gaseous SnCl3(NH2)⁻ (doublet, anion of: amidotrichlorotin) was studied in ωB97X-D3(BJ), where its largest chlorine–tin–nitrogen bond angle equals 105 degrees.